Computed values

compound & case & method & Wiberg bond index (WBI) for the Ge-Ge bond to the departing group & q_IAO(central Ge) [e] & intrinsic atomic orbital (IAO) charge of the departing germanium [e] \\
\hline
first intermediate in the aqueous oxidation of the Ge-Ge bond of GeH(OH)2-GeH3 (a cluster model of germanium) by H2O2 with HF & 3 further explicit waters, etchant at 1 mol/L, its parts already together, multistep oxidation; at this point: adduct & ωB97M-V/SMD//B3LYP-D4 & 0.95 & 0.98 & 0.31 \\